HSE06 predicts that Ag5 Se1 Te2 (110) in C2/c, no. 15 (8.7 Å film) (remark: doubtful: it includes the strain energy of another functional's geometry) has a γ_surf of 0.1 J/m2.
r²SCAN+D4 gives the neutral Si vacancy (site 2 of 2) in Cu2 Si1 in P-62m, no. 189 (27-atom cell) a N(E) within ~0.4 eV of E_F of 0.266 states/eV per atom.
r2SCAN gives C at the N position in Co2 Fe1 N1 Rh1 in P2/m, no. 10 (1 in 6) a substitutional energy of 0.9 eV.
r²SCAN+SOC predicts that Ge at the Ga position (4-fold site) in Ga3 Ir4 Ni1 Y2 in C222, no. 21 (1 in 9) (remark: doubtful: it includes the strain energy of another functional's geometry) has a substitutional energy of 0.0 eV.